Simulation summary

Within PBE+D3, the (11-20) surface plane of InAlZnO4 in R3m (8.2 Å film) (remark: doubtful: it includes the strain energy of another functional's geometry) is found to have a surface energy γ of 1.33 J/m^2.
The (001) surface of TiO2 in Pnma (4.5 Å film) was studied in rigid-ion Morse (force field) (remark: doubtful), where its surface energy γ equals 0.76 J/m^2. Experimentally, TiO2 (rutile, P42/mnm) has a mean surface energy of 2.2 J/m² (surface enthalpy).
Within r2SCAN+rVV10, the (11-20) surface plane of InBP2 in R3m (7.3 Å film) (remark: doubtful: it includes the strain energy of another functional's geometry) is found to have a surface energy γ of 0.37 J/m^2.
Within r2SCAN meta-GGA, the (11-20) surface of MgCdSSe in P3m1 (12.5 Å film) is found to have a surface energy γ of 0.46 J/m^2.
The (1 0 1) surface plane of beta-copper(I) tetraiodomercurate(II) in I-42m (11.1 Å film) was studied in DFT (PBEsol), where its surface energy γ equals 0.16 J/m^2.
The (0 1 0) surface plane of In3P2As in Imm2 (19.2 Å film) was studied in PBE+D3(BJ) (remark: doubtful: it includes the strain energy of another functional's geometry), where its surface energy γ equals 0.79 J/m^2.
Within PET-OMat-S (machine-learned potential), the (101) surface of tetragonal BaFe2As2 in I4/mmm (7.6 Å film) is found to have a surface energy γ of 0.75 J/m^2.
The (11-20) surface plane of PbSnSTe in R3m (8.6 Å film) was studied in DFT (PBE) (remark: doubtful: it includes the strain energy of another functional's geometry), where its surface energy γ equals 0.16 J/m^2.
Within PW91, the (10-10) surface of RbC8 in P6/mmm (12.8 Å film) (remark: doubtful: it includes the strain energy of another functional's geometry) is found to have a surface energy γ of 2.49 J/m^2.
The (0001) surface plane of ZnGaAl in R-3m (6.9 Å film) was studied in DFT (PBEsol), where its surface energy γ equals 0.73 J/m^2.
The (0 1 0) surface plane of orthorhombic cadmium stannate (10.0 Å film) was studied in PBE+D3 (remark: doubtful: it includes the strain energy of another functional's geometry), where its surface energy γ equals 1.23 J/m^2.
Within MACE-MPA-0 (machine-learned potential), the (010) surface of alpha-CsSO2F in Pnma (6.3 Å film) is found to have a surface energy γ of 0.18 J/m^2.